Simulation summary

Task: estimate the LDA result for bilayer GeI2 with parallel AbC AbC stacking (site order: bottom to top, uppercase = anion) (remark: not checked against measurements).
Answer: perpendicular distance between facing atomic planes of neighbouring layers 3.199 Å, wavenumber of the rigid-layer shear mode 14.5 cm⁻¹ and rigid-layer compressional mode frequency 26.8 cm⁻¹